DFT results

PET-OMAD-S (machine-learned potential) gives RuSnSe in No. 14 an enthalpy of formation of -0.31 eV/atom.